Computed values

Li2TeBr6 (space group P-31m); optB88-vdW; formation enthalpy -1.21 eV per atom
Pb3Si5 (space group I-42m); DFT-r2SCAN; lowest Γ-point phonon frequency excluding acoustic modes (imaginary reported as negative) 52.22 cm⁻¹
CaCu2SiS4 (space group I-42m), +0.8% uniaxial deformation along [100]; SevenNet-l3i5 (machine-learned potential); V/N 19.9 Å3/atom
TiSiS4 (space group I41/amd); DFT-PBEsol (remark: doubtful); total (electronic + ionic) dielectric constant 22.0
Pt5GaP (space group P4/mmm), at the lattice parameters of Pt5SnP; DFT-PBEsol; lowest Γ-point phonon frequency excluding acoustic modes (imaginary reported as negative) 50.92 cm⁻¹
BaSrSi (space group F-43m); M05-2X; theoretical smallest direct gap 2.157 eV
Ba2CaCl6 (space group P-62m), at the lattice parameters of Ba2SrCl6; DFT-r2SCAN (remark: without LO-TO splitting); top zone-centre optical mode 227 cm⁻¹
K2Pd3Te4 (space group Fmmm); HLE17; conduction-band effective mass 0.55 mₑ
BaAg2Ga2 (space group I4/mmm); DFT-r2SCAN (remark: without LO-TO splitting); top zone-centre optical mode 181 cm⁻¹
La5ScIn2N2 (space group I4/mmm); DFT-PBEsol; lowest Γ-point phonon frequency excluding acoustic modes (imaginary reported as negative) 35.28 cm⁻¹
TiPtS2Se2 (space group P3m1), -3% uniaxial strain along [1-100]; TM; density of electronic states g(E) within roughly 0.2 eV on either side of the Fermi level 0.143 states/eV per atom
Zr4HfRu (space group P4/mmm); DFT (LDA); formation enthalpy -0.20 eV per atom